First-principles data

Calculations on a pair made of Ti replacing Ga and Ca replacing Ga in monoclinic gallia (charge +1, spin 1/2, on the Ga site with 6 O at a mean 2.00 Å and the Ga site with 6 O at a mean 2.00 Å, about C1 symmetry, nucleus: Ga with 4 O at 1.80 to 1.91 Å, 1.91 Å from the atom with the most spin) with DFT-HSE06 (remark: the isotropic part lacks core polarization) yield a principal ⁶⁹Ga hyperfine value (smallest in size) of -69.4 MHz, a principal ⁶⁹Ga hyperfine value (middle in size) of -74.1 MHz and a principal ⁶⁹Ga hyperfine value (largest in size) of -76.3 MHz.
With DFT-HSE06, we obtain for a pair made of P replacing N and P replacing N in wurtzite gallium mononitride (space group P6_3mc, hexagonal) (charge +1, spin 1/2, about Cs symmetry, nucleus: Ga with 3 N at 1.92 Å and 1 P at 2.29 Å, 2.29 Å from the atom with the most spin, mean of 2 alike) (remark: this charge is never the stable one; the isotropic part lacks core polarization) a principal ⁶⁹Ga hyperfine value (smallest in size) of 22.1 MHz, a principal ⁶⁹Ga hyperfine value (middle in size) of 23.4 MHz and a principal ⁶⁹Ga hyperfine value (largest in size) of 93.2 MHz.